{"compound": "4H-SiC", "space_group": "P63mc", "system": "Be on Si's site next to P on C's site, 4H polytype, charge -1, on the Si site with 4 C at 1.89 to 1.90 Å and the C site with 4 Si at 1.89 Å", "method": "r²SCAN", "remark": "such values missed their lab check; the frozen core may make Si's shifts 10 to 20% too large", "initial-state Si 2p core-level shift (CLS) in binding energy vs. pristine bulk, mean over 3 atoms 2.7 Å from the defect centre [eV]": -0.42, "initial-state Si 2p core-level shift (CLS) in binding energy vs. pristine bulk, mean over 4 atoms 3.1 Å from the defect centre [eV]": -0.55, "initial-state Si 2p core-level shift (CLS) in binding energy vs. pristine bulk, mean over 2 atoms 3.5 Å from the defect centre [eV]": -0.64, "initial-state Si 2p core-level shift (CLS) in binding energy vs. pristine bulk, mean over 2 atoms 3.7 Å from the defect centre [eV]": -0.66}
{"compound": "amorphous In-Ga-Zn-O (In:Ga:Zn = 1:3:6)", "system": "O atom (bonded to 4 Zn; 3.88 Å from the defect) at an O vacancy holding one H (charge -1; as H on metal; the missing O was bonded to 1 Ga and 2 Zn; nearest metals Ga at 1.8 Å, Zn at 1.9 Å, Zn at 2.5 Å, Ga at 2.9 Å and Zn at 3.4 Å)", "method": "r²SCAN", "remark": "such values missed their lab check; a learned potential made the glass; it may ionize in a larger cell; metals trap two of the electrons, and in HSE06 such forms are almost never as stable as charge +1", "¹⁷O C_Q [MHz]": 2.41, "asymmetry ηQ of the quadrupole coupling tensor": 0.80}
{"compound": "Ge4SeS3", "space_group": "P-1", "system": "Au on Ge's site, an ordered alloy, on the 2i site with 2 S + 1 Se neighbours at a mean 2.48 Å", "method": "r2SCAN+rVV10", "Q_Bader(Au), q = +1 [e]": 0.28, "Q_Bader(Au), q = -1 [e]": 0.11, "Q_Bader(Au), q = -3 [e]": -0.27}
{"compound": "polar orthorhombic Pca2₁ HfO2 with Si on an Hf site paired with a vacant O site at the 180° domain wall on (100)", "system": "opposite tetragonal pattern on the two sides of the wall, polar layers matched, in the 0 charge state, at (0, 0, 0) plus (0.25, -0.25, 0.25) of the non-polar parent cell, 3-fold O position, 51 Å² wall area per defect, oxygen crosses the cation plane during wall motion", "method": "r2SCAN on r2SCAN+rVV10 geometries", "remark": "not checked against measurements; the defect partly reverses its neighbours; a well on the path isn't counted", "overall barrier to wall passage through the defect, lower-barrier direction [eV]": 0.916, "Ea for domain-wall motion past the defect (overall, hard direction) [eV]": 1.454}
{"compound": "HfSiO4", "space_group": "I41/amd", "system": "F on O's site next to interstitial H, charge -1, spin 1/2, about C1 symmetry, nucleus: F with 1 Si at 1.98 Å, 1 H at 2.03 Å and 2 Hf at 2.25 to 2.26 Å, part of the defect, 2.26 Å from the atom with the most spin", "method": "PBEsol on HSE06 geometries", "remark": "this charge is never the stable one; in a test radical the isotropic part was over 25% off the all-electron value", "a_iso(¹⁹F) [MHz]": 6.44, "anisotropic ¹⁹F hyperfine constant b (A∥ = a + 2b) [MHz]": 21.7}
{"compound": "rhombohedral LAO", "space_group": "R-3c", "system": "zirconium on the lanthanum site", "method": "G0W0 from r2SCAN + r2SCAN relaxation energies", "remark": "less sure for a partly filled d or f shell; r2SCAN misplaces the host's 4f levels; a charge may not be stable; the host's gap may be too narrow; a doubtful quasiparticle; not converged with the cell's size; not checked against measurements", "(0/-1) charge transition level above the VBM [eV]": 5.72}
{"compound": "the aqueous cleavage of the Si-Cl bond of Si(SiH3)3-Cl (a cluster model of silicon after a halogen's etch) by water", "system": "2 further explicit waters, in pure water, associative path", "method": "DLPNO-CCSD(T)/CBS//B3LYP-D4 plus ωB97M-V/SMD solvation", "remark": "this method missed its lab check; the change with temperature is unreliable", "lg(k/s⁻¹) per bond from Eyring theory in pure H2O at 80 °C": 4.3, "lg(k/s⁻¹) per bond from Eyring theory in pure H2O at 160 °C": 4.2}
{"compound": "structural model 2 of SiO2 on (111)-oriented Si", "system": "O atom (bonded to 2 Si at 1.61 to 1.63 Å with an angle of 142°; 3.0 Å from the defect's centre; 1.3 Å into the amorphous SiO2 from the interface) at a Si dangling bond (backed by three O) (charge 0; spin moment 1 μB; 1.2 Å into the amorphous SiO2 from the interface) in a stack", "method": "r2SCAN ΔSCF on HSE06 geometries", "remark": "atoms' shifts narrowly missed their lab check; one small model of the interface; the mean of any spin-split line", "change in the same atom's O 1s binding energy on introducing the defect [eV]": 0.00}
{"compound": "ordered Ga0.5Al0.5Sb", "space_group": "P-4m2", "system": "silver on the aluminum site, ordered alloy", "method": "r2SCAN+rVV10 with HSE06 band edges", "remark": "a further charge may be stable", "lowest charge state that is stable [e]": -2}
{"compound": "non-crystalline In2O3", "system": "O atom (neighbours In at 2.06 Å (which has 4 O), In at 2.10 Å (5 O), In at 2.21 Å (6 O); 2.65 Å from the defect) at an O vacancy (charge +2; the missing O was bonded to 3 In; nearest metals In at 2.1 Å, In at 2.2 Å, In at 2.5 Å, In at 3.4 Å and In at 3.8 Å), 1 eV broadening applied, energy calibrant: measured ZnO peak", "method": "r2SCAN with half a core hole", "remark": "such values missed their lab check; a learned potential made the glass", "O K-edge XANES onset energy at σ = 0.25 Mb [eV]": 530.46, "E_centroid (O K-edge XAS, 528–548 eV) [eV]": 537.98, "O K-edge XANES peak energy (peak 1 of 2) [eV]": 534.0, "O K-edge absorption peak energy (2nd of 2 peaks) [eV]": 540.6}
{"compound": "a-In-Ga-O (cation ratio In:Ga = 3:1)", "system": "O atom (neighbours Ga at 1.88 Å (which has 6 O), In at 2.20 Å (5 O), In at 2.25 Å (6 O), In at 2.26 Å (6 O); 2.52 Å from the defect) at interstitial H (charge -1; as H on metal; nearest metals In at 1.8 Å, In at 1.9 Å, In at 3.0 Å, In at 3.1 Å and In at 3.1 Å)", "method": "r²SCAN", "remark": "not checked against measurements; a learned potential made the glass; usually not the lowest form at this charge; without the cell's charged background, about 0.2 eV higher per unit of positive charge; with the core hole its sign may differ", "O 1s binding energy shift in the initial-state approximation, relative to the O mean in the pristine film [eV]": -0.50, "ΔEB(O 1s, initial state) with respect to the same site in the defect-free cell [eV]": -0.93}
{"compound": "a-In-Zn-O (cation ratio In:Zn = 2:1)", "system": "metal with a share of the trapped electrons at interstitial H (charge -1; with two electrons trapped on metals)", "method": "HSE06 ΔSCF on r2SCAN geometries", "remark": "not checked against measurements; a learned potential made the glass; without the cell's charged background, about 0.2 eV higher per unit of positive charge; most sites may ionize in a larger cell; some sites aren't minima in HSE06; most sites include a lasting rearrangement of the glass; most sites are probably less stable than at charge +1", "mean shift in In 3d core-electron binding energy (ΔCEBE) across 49 sites where the atom is indium, measured from that element's average in the defect-free film [eV]": -0.42, "In 3d XPS binding-energy shift from the element's average in the defect-free film (lowest of 49 sites occupied by In) [eV]": -1.25, "In 3d chemical shift with respect to the average In 3d binding energy in the defect-free film, highest of 49 sites where that atom is indium [eV]": 0.14, "mean In 3d binding energy of the 10 sites bound to 3 O minus that of all In atoms in the defect-free film [eV]": -0.25, "mean In 3d binding energy of the 32 sites bound to 4 O minus that of all In atoms in the defect-free film [eV]": -0.44, "mean In 3d binding energy of the 7 sites bound to 5 O minus that of all In atoms in the defect-free film [eV]": -0.56}
{"compound": "amorphous InGaZnO4 with 6.9 OH per nm²", "system": "C atom (in C12H33N4Zr; bonded to 3 H and C; one of 4 alike) of reacted Zr(NEtMe)4 (turned into C12H33N4Zr (with H from the slab, on Ga and O)), coverage 0.43 per nm²", "method": "r2SCAN ΔSCF on r2SCAN+rVV10 geometries", "remark": "its lab check passed, but had no case like this; one small patch, and a learned potential made the glass; the surface is metastable, as it has a lower form; other products may be lower", "C 1s binding energy (referenced to the vacuum level of the adsorbate-free surface, calibrated to one measured line) [eV]": 289.56}
{"compound": "TiAl3", "space_group": "I4/mmm", "system": "D022 structure, in shear on (001) along [110], other stresses relaxed", "method": "r²SCAN", "remark": "past the first instability in r2SCAN", "ρv² of the slowest elastic wave under 21% shear strain [GPa]": 17.2}
{"compound": "sapphire (aluminum oxide)", "system": "copper-nitrogen pair (Cu_i–N_O), charge +1, spin 1/2, about C1 symmetry, nucleus: O with 4 Al at 1.89 to 2.12 Å and 1 Cu at 2.04 Å, 2.04 Å from the atom with the most spin", "method": "HSE06", "principal component of A(¹⁷O) with the smallest absolute value [MHz]": -8.31, "¹⁷O principal hyperfine coupling constant (middle by magnitude) [MHz]": -8.46, "oxygen-17 hyperfine interaction tensor eigenvalue farthest from zero [MHz]": -29.1, "core contribution to the ¹⁷O Fermi contact term [MHz]": 4.96}
{"compound": "low-cristobalite SiO2 (101) facet terminated by single silanols at 4.9/nm²", "system": "surface O atom (bonded to Si, and to Zr of the adsorbate; 0.2 Å below the adsorbate-free surface's top heavy atom) beside the adsorbed product of the step O-Zr(C5H5)(NMe2)2* + O3 → O-Zr(NMe2)2(C5H5O3)* (earlier: ZrCp(NMe2)3 binds at O-H and loses NMe2 as HNMe2), θ = 0.61 nm⁻²", "method": "r2SCAN+rVV10", "remark": "the product may have lower forms", "length of the O–Si bond [Å]": 1.60, "oxygen–zirconium bond distance to the adsorbate [Å]": 2.02}
{"compound": "missing Ga atom near the Al2O3/Ga-terminated GaAs(001) interface", "system": "9.0 Å into the GaAs from interface 2, the lower cation-terminated (001) face of GaAs against Al2O3, at a site bonded to 4 As, Fermi level at the VBM of GaAs, against α-Ga", "method": "HISS", "remark": "one site in one model; the defect moves or rebonds away from this site; not converged with the cell's size; a hybrid's energy for a metal is a doubtful reference; not checked against measurements", "formation energy, charge state +1 [eV]": 3.66, "formation energy, charge state 0 [eV]": 4.84}
{"compound": "the reaction Al(CH3CH(CH2)CH3)Br2* → AlBr2* + CH3CH(CH2)CH3* on Al-terminated D023-ZrAl3(110)", "method": "harmonic transition-state theory on rev-vdW-DF2", "remark": "this method missed its lab check on barriers", "log₁₀ of the forward rate constant kf (s⁻¹) at 200 °C": 8.1, "log₁₀ of the forward rate constant kf (s⁻¹) at 300 °C": 8.8, "log₁₀ of the forward rate constant kf (s⁻¹) at 400 °C": 9.3, "300 °C reverse rate constant per site at unit coverages, log10(k/s⁻¹)": 10.2, "log10 of the reactive sticking coefficient at 300 °C": 0.0}
{"compound": "clean monoclinic HfO2(-111) surface", "system": "N atom (bonded to 3 Si, and to Hf of the surface) of intact adsorbed trisilylamine, θ = 0.76 nm⁻²", "method": "r2SCAN ΔSCF on r2SCAN+rVV10 geometries", "remark": "its lab check passed, but had no case like this; at best metastable, as a reacted form is lower", "N 1s binding energy (referenced to the vacuum level of the adsorbate-free surface, calibrated to one measured line) [eV]": 403.23}
{"compound": "wurtzite ZnO", "space_group": "P63mc", "system": "Re on Zn's site, charge +2, spin 3/2, about Cs symmetry, nucleus: Re with 5 O at 1.92 to 2.09 Å, part of the defect and with the most spin", "method": "HSE06", "Voronoi spin population of the atom [electrons]": 2.245, "local s-channel spin population (PAW-sphere projection) [electrons]": 0.039, "Np↑ − Np↓ in the atom's PAW sphere [electrons]": 0.041, "Nd↑ − Nd↓ in the atom's PAW sphere [electrons]": 2.187}
{"compound": "the aqueous oxidation of the Si-Si bond of SiH(SiH3)F-SiH3 (a cluster model of silicon) by ClO⁻", "system": "3 further explicit waters, etchant at 1 mol/L, multistep oxidation", "method": "ωB97M-V/SMD//B3LYP-D4", "remark": "this method missed its lab check; no saddle was found, so a constrained structure stands in for it", "electronic energy of the first saddle point (Si–O bond formation) measured from the separated reactants [kJ mol⁻¹]": -33.4}
{"compound": "reaction TiCpCl3* + Si* → TiCpCl2* + SiCl* on Si/Ti-terminated Ti5Si3(0001)", "method": "harmonic transition-state theory on optB88-vdW//rev-vdW-DF2", "remark": "the same calculation in rev-vdW-DF2 missed its lab check on barriers; the program warned about an electronic state; an adsorbate's ring lies on the surface, and has nearly left its metal", "300 °C reverse rate constant per site at unit coverages, log10(k/s⁻¹)": -10.3}
{"compound": "monoclinic (P21/c) ZrO2 with Tb on 18.8% of the cation sites and compensating vacancies on 4.69% of the O sites", "system": "stress-free, one quasi-random Zr26Tb6O61 cell", "method": "PBEsol", "mean static dielectric constant at fixed strain": 19.8, "lowest principal static κ at fixed strain": 17.5, "second-largest principal static permittivity at constant strain": 20.3, "largest principal static dielectric constant at fixed strain": 21.6}
{"compound": "tungsten (W)", "space_group": "Im-3m", "system": "kink in the [-111]-directed step bounding the (211) terrace, W atom with coordination number 9 (cutoff 3.28 Å) on the unreconstructed (15 5 8) vicinal surface, kink spacing 8.2 Å, terrace width 10.7 Å", "method": "PBEsol", "outward relaxation perpendicular to the vicinal surface relative to the bulk-terminated position [Å]": -0.13, "mean bond strain with respect to the bulk crystal [%]": -1.9, "mean energy of the filled d states (EF set to zero) [eV]": -2.28}
{"compound": "interfacial As-vacancy–H complex in the coherently strained In0.5Ga0.5As/InP(001) heterostructure", "system": "0.8 Å deep in In0.5Ga0.5As, measured from interface 1", "method": "HISS", "remark": "one site in one model; one charge is only metastable; the same calculation in HSE06 missed its lab check", "defect transition level (0/-1) above EV of In0.5Ga0.5As [eV]": 1.09, "defect transition level (-1/-2) above EV of In0.5Ga0.5As [eV]": 1.28}
{"compound": "amorphous Si3N4 surface terminated with 4.3 NH2 and 4.3 NH per nm²", "system": "etch step (*N)3SiF + HF(g) + HF(g) → (*N)2SiF2 + *NH + HF(g) (HF breaking the Si-N back bond, with a second HF as the proton's relay), Si site with initial bond lengths Si-F 1.60 Å and Si-N 1.73, 1.76, 1.78 Å, breaking the 1.78 Å bond, 1.16 nm² cell", "method": "HSE06-D3(BJ)//r2SCAN+rVV10", "remark": "r2SCAN+rVV10 missed its lab check on barriers; a higher saddle may lie on the way; its edge-sharing tetrahedra may be unusually reactive; one patch of a glass that a learned potential made; one site of one small amorphous model; the surface is metastable, as it has a lower form", "transition-state energy minus the sum of the isolated reactant energies [eV]": -0.55, "backward activation energy Ea,b (adsorbed products as reference) [eV]": 1.78}
{"compound": "the first transition state in the aqueous oxidation of the Si-Ge bond of Si(OH)3-Ge(GeH3)3 (a cluster model of SiGe) by HO2⁻", "system": "3 further explicit waters, etchant at 1 mol/L, multistep oxidation; at this point: Si-O forms", "method": "ωB97M-V/SMD//B3LYP-D4", "Wiberg bond index (WBI) for the Si-Ge bond to the departing group": 0.81, "charge of the central Si in Knizia's intrinsic atomic orbital scheme [e]": 1.59, "IAO charge on the leaving Ge [e]": -0.22, "Wiberg index of the developing Si···O bond": 0.24}
{"compound": "gas-phase dissociation V(tBu)Cl3 → V(tBu)Cl2 + Cl", "method": "ωB97M-V//ωB97X-D3(BJ)", "remark": "not checked against measurements", "BDE at 0 K [eV]": 3.32}
{"compound": "oxygen vacancy (V_O) in the vicinity of the β-Ga2O3(010)/amorphous SiO2 interface", "system": "0.8 Å into the β-Ga2O3 from interface 1, at a site bonded to 2 Ga + 1 Si, Fermi level at the VBM of β-Ga2O3, against O2 molecules", "method": "HISS", "remark": "one site in one model; not checked against measurements", "formation energy, charge state +1 [eV]": 2.17, "formation energy, charge state 0 [eV]": 5.60}
{"compound": "monoclinic zirconium dioxide", "space_group": "P2_1/c", "system": "lanthanum-fluorine pair (La_Zr–F_O), charge +1, spin 1/2, on the O site with 3 Zr at a mean 2.09 Å, about C1 symmetry, nucleus: Zr with 7 O at 2.03 to 2.32 Å, 3.95 Å from the atom with the most spin", "method": "DD-PBE0 on HSE06 geometries", "remark": "a lower, rearranged state exists", "CQ(⁹¹Zr) [MHz]": 25.1, "Voronoi spin population of the atom [electrons]": 0.005}
{"compound": "Si-rich hydrogenated amorphous silicon nitride (a-SiN:H, 13 at.% H, Si52N56H16 supercell)", "system": "reaction Si-N + HCl → Si-Cl + H-N of one molecule with one Si-N bond, lowest value found among bonds of this type", "method": "r2SCAN on r2SCAN+rVV10 geometries", "remark": "barely checked against measurements; the glass is a bond-switching model; probably about 0.2 eV too low, to judge by coupled cluster on molecules; the attacked bond doesn't fully break", "transition state energy ETS (referenced to the free gas and pristine glass) [eV]": 0.05}
{"compound": "the aqueous conversion of [Sn(C3H2O4)2(H2O)2] (octahedral, singlet, ligand bound by 4 carboxyl O) to [Sn(C3H2O4)(C3H3O4)(OH)(H2O)2] (octahedral, singlet, ligand bound by 3 carboxyl O, protonated at carboxyl O)", "system": "balanced by liquid water; ligand, in any protonation state: malonate", "method": "ωB97M-V/SMD//B3LYP-D4 with 12 explicit outer waters and a learned potential's vibrations", "remark": "not checked against measurements; unsure by about 10 kJ/mol", "ΔG°(25 °C) [kJ mol⁻¹]": 4.0}